{"formula": "cubic Y2O3", "sg": "Ia-3", "case": "N_O–V_Y center, charge -1, spin 1/2, on the Y site with 6 O at a mean 2.28 Å, about C1 symmetry, nucleus: Y with 5 O at 2.21 to 2.34 Å and 1 N at 2.55 Å, 2.55 Å from the atom with the most spin", "xc": "DFT-HSE06", "remark": "this charge is never the stable one; the isotropic part lacks core polarization", "⁸⁹Y HFC principal value (smallest in magnitude) [MHz]": 4.99, "intermediate-magnitude principal value of the ⁸⁹Y hyperfine tensor [MHz]": 6.03, "largest-magnitude principal value of the ⁸⁹Y hyperfine tensor [MHz]": 6.51}